First-principles data

DFT-r2SCAN gives a neutral Ti-on-Zr antisite in ZrTiNbN3 (Imm2) (30-atom cell) an avg. 1NN radial relaxation around the defect (+ outward, − inward) of -0.045 Å and a displacement d_max of the most displaced host atom of 0.092 Å.
DFT-r2SCAN gives a neutral Al-site vacancy (next to 1 As, 2 P and 1 Sb) in ordered AlP₀.₂As₀.₆Sb₀.₂ (P1) (30-atom supercell) an avg. 1NN radial relaxation around the defect (+ outward, − inward) of -0.222 Å and a displacement d_max of the most displaced host atom of 0.694 Å.
DFT-PBE predicts that a neutral P vacancy in Al2PSb (R3m) (28-atom cell) has an avg. 1NN radial relaxation around the defect (+ outward, − inward) of -0.452 Å.
PBE+D3(BJ) predicts that a neutral Mo-site vacancy (site 3 of 4) in ordered MoS₁.₇₅Se₀.₂₅ (P3m1) (48-atom supercell) has an avg. 1NN radial relaxation around the defect (+ outward, − inward) of -0.066 Å and a displacement d_max of the most displaced host atom of 0.108 Å.
DFT-PBE predicts that a neutral Zn vacancy in wurtzite ZnS (P63mc) (under -0.5% of biaxial strain in the (0001) plane, 36-atom cell) has an avg. 1NN radial relaxation around the defect (+ outward, − inward) of -0.028 Å and a displacement d_max of the most displaced host atom of 0.070 Å.
DFT-PBEsol predicts that a neutral Si-site vacancy in ScLuSi₂O₇ (C2) (33-atom supercell) has an avg. 1NN radial relaxation around the defect (+ outward, − inward) of 0.145 Å and a displacement d_max of the most displaced host atom of 0.621 Å.
DFT-PBEsol gives neutral In on the Al site (site 2 of 3) in ordered In₀.₅Al₁.₅O₃ (R3) (40-atom supercell) an avg. 1NN radial relaxation around the defect (+ outward, − inward) of 0.152 Å and a displacement d_max of the most displaced host atom of 0.225 Å.
r²SCAN+D3(BJ) predicts that a neutral Sb-site vacancy (site 3 of 3) in BiSb₃SeTe₅ (Cm) (30-atom supercell) has an avg. 1NN radial relaxation around the defect (+ outward, − inward) of -0.015 Å and a displacement d_max of the most displaced host atom of 0.347 Å.
DFT-PBEsol predicts that a neutral As-site vacancy (site 3 of 3) in ordered In₀.₄Ga₀.₆As₀.₆Sb₀.₄ (Cm) (30-atom supercell) has an avg. 1NN radial relaxation around the defect (+ outward, − inward) of -0.480 Å and a displacement d_max of the most displaced host atom of 1.210 Å.
DFT-PBEsol predicts that the neutral vacancy (site 1 of 2) in dhcp aluminium (P6₃/mmc) (48-atom supercell) has an avg. 1NN radial relaxation around the defect (+ outward, − inward) of -0.052 Å and a displacement d_max of the most displaced host atom of 0.053 Å.
DFT-r2SCAN predicts that a neutral Al vacancy (12-fold site) in La3Al11 (C2/m) (28-atom cell) has an avg. 1NN radial relaxation around the defect (+ outward, − inward) of 0.003 Å and a displacement d_max of the most displaced host atom of 0.082 Å.
DFT-PBEsol predicts that a neutral Cl-site vacancy in indium monochloride (Cmcm) (24-atom supercell) has an avg. 1NN radial relaxation around the defect (+ outward, − inward) of -0.244 Å and a displacement d_max of the most displaced host atom of 0.504 Å.
DFT-PBE gives a neutral O-site vacancy (next to 1 Si and 2 Ti) in titanium orthosilicate (Pnc2) (24-atom supercell) an avg. 1NN radial relaxation around the defect (+ outward, − inward) of -0.031 Å and a displacement d_max of the most displaced host atom of 0.081 Å.
DFT-r2SCAN gives neutral Ge on the Mg site in antifluorite dimagnesium germanide (24-atom supercell) an avg. 1NN radial relaxation around the defect (+ outward, − inward) of 0.014 Å and a displacement d_max of the most displaced host atom of 0.014 Å.
DFT-r2SCAN predicts that neutral Pt on the Pd site (site 3 of 3) in PdPtGe (palladium platinum germanide) (P1) (27-atom supercell) has an avg. 1NN radial relaxation around the defect (+ outward, − inward) of -0.005 Å and a displacement d_max of the most displaced host atom of 0.046 Å.
DFT-PBE gives a neutral Ga-site vacancy in ordered Ga₀.₅Al₀.₅P (R3m) (28-atom supercell) an avg. 1NN radial relaxation around the defect (+ outward, − inward) of -0.071 Å and a displacement d_max of the most displaced host atom of 0.082 Å.
DFT-PBEsol gives neutral Si on the Ge site in GeSiN₂O (Cm) (30-atom supercell) an avg. 1NN radial relaxation around the defect (+ outward, − inward) of -0.105 Å and a displacement d_max of the most displaced host atom of 0.188 Å.
DFT-PBE predicts that a neutral Si vacancy (site 1 of 2) in R8 Si (R-3) (32-atom cell) has an avg. 1NN radial relaxation around the defect (+ outward, − inward) of -0.384 Å and a displacement d_max of the most displaced host atom of 1.143 Å.
DFT-PBEsol gives neutral Sn on the Si site in SnSi₂ (tin silicide) (I4/mmm) (27-atom supercell) an avg. 1NN radial relaxation around the defect (+ outward, − inward) of 0.266 Å and a displacement d_max of the most displaced host atom of 0.266 Å.
DFT-PBE gives a neutral O-site vacancy in O3-ScNaO₂ (28-atom supercell) an avg. 1NN radial relaxation around the defect (+ outward, − inward) of 0.054 Å and a displacement d_max of the most displaced host atom of 0.054 Å.
DFT-PBEsol gives a neutral As-site vacancy (next to 3 Al and 1 Ga) in Al₂GaPAs₂ (P3m1) (24-atom supercell) an avg. 1NN radial relaxation around the defect (+ outward, − inward) of -0.213 Å and a displacement d_max of the most displaced host atom of 0.618 Å.
DFT-r2SCAN gives a neutral O vacancy (site 2 of 4) in HfZr2TiO8 (Cmm2) (24-atom cell) an avg. 1NN radial relaxation around the defect (+ outward, − inward) of -0.050 Å and a displacement d_max of the most displaced host atom of 0.173 Å.
DFT-PBEsol predicts that a neutral In-site vacancy (4-fold site) in InGaO₃ (indium gallium oxide) (Cm) (30-atom supercell) has an avg. 1NN radial relaxation around the defect (+ outward, − inward) of 0.050 Å and a displacement d_max of the most displaced host atom of 0.285 Å.
PBE+D3(BJ) gives neutral Hf on the Zr site in Hf₂ZrSe₆ (hafnium zirconium selenide) (P3̄m1) (36-atom supercell) an avg. 1NN radial relaxation around the defect (+ outward, − inward) of -0.012 Å and a displacement d_max of the most displaced host atom of 0.013 Å.